Task: estimate the r2SCAN linear response, mean field result for NiTcO3 (#161) (transition: Néel).
Answer: mean-field T_N from linear-response exchange constants 545 K

Q: What does DD-RSH-CAM with spin-orbit coupling give for K4CdZnS4 (#23)?
A: The calculated bandgap energy is 4.69 eV.

Task: estimate the HSE result for KLaTe4 (#125).
Answer: calculated bandgap energy 0.99 eV

Q: What does r²SCAN give for Mo5RuH5 (#156)?
A: The cell volume per atom is 9.2 Å^3/atom.

Task: estimate the r2SCAN+rVV10 result for LuCoGaH2 (#187).
Answer: cell volume per atom 11.2 Å^3/atom

Q: What does GGA-PBE give for MgZr (#187)?
A: The ΔH_f is 0.06 eV per atom.

Q: What does r²SCAN give for anti-Th3P4-type Sm4Bi3?
A: The ΔH_f is -1.00 eV per atom.

Task: estimate the HSE result for NaTiSi2O6 (#15).
Answer: calculated bandgap energy 2.80 eV

Task: estimate the GGA-PBE result for GdCoSn (Pnma).
Answer: total magnetic moment per atom 0.00 μB per atom

Q: What does r²SCAN give for GdRu3B2 (#191)?
A: The occupied Ru d-band center is -2.58 eV.

Q: What does r²SCAN give for CaLaCoO4 (#12)?
A: The calculated bandgap energy is 0.47 eV.

Q: What does r2SCAN+U give for RaCrSi2O6 (P4/mmm)?
A: The density ρ is 4.80 g cm⁻³ and the energy relative to competing phases is 2 meV per atom.